DFT results

Y₉In₃N₂ (No. 164)
functional: r²SCAN+rVV10
density: 5.78 g/cm³
energy above the convex hull of competing phases: 42 meV/atom
cohesive energy of the solid: 4.98 eV per atom
D(EF): 0.63 per eV per atom

CsRu2As2 (I4/mmm)
functional: r2SCAN meta-GGA
density: 6.61 g/cm³
energy above the convex hull of competing phases: -77 meV/atom
cohesive energy of the solid: 4.30 eV per atom
D(EF): 0.56 per eV per atom

Cu3Ag17 (P1)
functional: r²SCAN+rVV10
density: 10.40 g/cm³
energy above the convex hull of competing phases: 55 meV/atom
cohesive energy of the solid: 3.26 eV per atom
D(EF): 0.25 per eV per atom

Cu2BeSiTe4 (Pc)
functional: r²SCAN+rVV10
density: 5.67 g/cm³
energy above the convex hull of competing phases: 13 meV/atom
cohesive energy of the solid: 3.56 eV per atom

NiPdTe₃ (No. 186)
functional: r²SCAN+rVV10
density: 8.26 g/cm³
energy above the convex hull of competing phases: 35 meV/atom
cohesive energy of the solid: 3.64 eV per atom
D(EF): 0.62 per eV per atom

HfGeTe (No. 129)
functional: r2SCAN meta-GGA
density: 9.79 g/cm³
energy above the convex hull of competing phases: 32 meV/atom
cohesive energy of the solid: 4.90 eV per atom
D(EF): 0.12 per eV per atom
lab value: density 9.88 g/cm³ (tetragonal, X-ray density)

SnGe₂I₆ (No. 43)
functional: r²SCAN+rVV10
density: 5.02 g/cm³
energy above the convex hull of competing phases: 23 meV/atom
cohesive energy of the solid: 2.61 eV per atom

Co₅Ge (No. 123)
functional: r2SCAN meta-GGA
density: 8.96 g/cm³
energy above the convex hull of competing phases: 74 meV/atom
cohesive energy of the solid: 4.55 eV per atom
D(EF): 0.66 per eV per atom

KMg2V4Si8O24 (C2/m)
functional: r2SCAN meta-GGA
density: 3.22 g/cm³
energy above the convex hull of competing phases: 20 meV/atom
cohesive energy of the solid: 6.17 eV per atom
D(EF): 0.27 per eV per atom

Sr₂PdO₃ (No. 71)
functional: r2SCAN meta-GGA
density: 6.05 g/cm³
energy above the convex hull of competing phases: -39 meV/atom
cohesive energy of the solid: 4.98 eV per atom
lab value: density 6.06 g/cm³ (X-ray density, X-ray powder diffraction)

Tl₂ZrO₃ (No. 63)
functional: r2SCAN meta-GGA
density: 6.59 g/cm³
energy above the convex hull of competing phases: 54 meV/atom
cohesive energy of the solid: 5.20 eV per atom

RaIrGa₄ (No. 51)
functional: r2SCAN meta-GGA
density: 8.68 g/cm³
energy above the convex hull of competing phases: 35 meV/atom
cohesive energy of the solid: 3.78 eV per atom
D(EF): 0.35 per eV per atom